Computed values

rev-vdW-DF2//r2SCAN+rVV10 gives the reaction Ru(chd)(CO)3 → Ru(chd)(CO)2* + CO* (Ru(chd)(CO)3 = tricarbonyl(1,3-cyclohexadiene)ruthenium) on disordered RuO2 on Ru(0001) with an OH density of 3.8 nm⁻² (ruthenium native-oxide model) (1.57 nm² cell) (remark: r2SCAN+rVV10 missed its lab check on barriers; a lower, reacted state exists; its electronic state is in doubt; one patch of a glass that a learned potential made) an activation barrier (from the adsorbed state) of 0.92 eV. r2SCAN+rVV10 gives the reaction HfCp(NMe2)3 → Hf(C5H5)(NMe2)2* + NMe2* (HfCp(NMe2)3 = (cyclopentadienyl)tris(dimethylamido)hafnium) at a full inhibitor layer of (dimethylamino)trimethylsilane (bound by SiMe3(NMe2) → SiC5H14N* + ½ H2; 1.9 per nm²) on bare Ru(0001) (1.57 nm² cell) (remark: not checked against measurements; from a constrained structure, not a true saddle; the inhibitors move aside, over an unknown barrier) an activation barrier (from the adsorbed state) of 2.27 eV.